crystal	space group	system	method	remark	result
monoclinic hafnium dioxide	P2<sub>1</sub>/c	interstitial copper atom paired with an indium dopant on a hafnium site, charge +1, spin 1/2, about C1 symmetry, nucleus: O with 1 Cu at 1.91 Å, 2 Hf at 2.09 to 2.18 Å and 1 In at 2.24 Å, 1.91 Å from the atom with the most spin	r²SCAN on HSE06 geometries	in a test radical the isotropic part was over 25% off the all-electron value	isotropic ¹⁷O hyperfine coupling a -44.9 MHz; axial ¹⁷O hyperfine coupling b (A∥ = a + 2b) -17.2 MHz
amorphous SiO2 with 4.1 OH per nm²	-	band of the Si-O stretch of OH bonded to Si (one mode per cell) at the reacting site after the step O-H* + SiPh(OMe)3 → O-SiPh(OMe)2* + MeOH, 1.5 nm² cell	rev-vdW-DF2	not checked against measurements; one small patch, and a learned potential made the glass; the product may have lower forms	infrared intensity (per cell, field normal to the surface) 25 km/mol